DFT-r2SCAN run on Mn-doped Σ5 (210)[001] symmetric tilt grain boundary of bcc Mo, substitutional at the most compressed Mo site, one solute per 0.89 nm² (remark: this method missed its lab check) finished: segregation energy from a substitutional site in bulk Mo (negative if bound) = -0.26 eV
DFT-PBEsol run on magnesium at the coincidence-lattice interface of molybdenum (110) with the titanium-terminated (111) face of TiN, 1 solute per 0.98 nm², 14:13 surface unit cell match, twist angle 0.8°, TiN strain 0.2% and -2.7% (remark: not checked against measurements; an idealized interface, with no sites tried inside the TiN) finished: segregation energy from a substitutional site in bulk Mo (negative if bound) (most stable site) = -0.01 eV